First-principles data

crystal; case; functional; remark; absolute IR intensity A per cell (E ∥ surface, both directions summed) [km/mol]
(101) surface of α-cristobalite SiO2 with 4.9 Q³ silanols/nm²; "band of the O-H stretch of weakly hydrogen-bonded OH bonded to Si (the higher in wavenumber of 2 such; 2 modes per cell) at the reacting site before the step O-SiMe3* + Si2Cl6 → O-Si(SiCl3)Cl2* + SiMe3Cl (earlier: SiMe3(NMe2) binds at O-H and loses NMe2 as HNMe2; SiCl3 = trichlorosilyl), 1.6 nm² cell"; DFT-PBEsol; "not checked against measurements; rough, from few k-points"; 890
H-covered Si(110); band of the Ge-H stretch of GeH bonded to three Si (2 modes per cell) at the reacting site before the step H* + H* → H2(g) (at two top atoms that face each other across a trough (Ge-H and Ge-H)), 1.3 nm² cell; DFT-PBEsol; "not checked against measurements; rough, from few k-points"; 270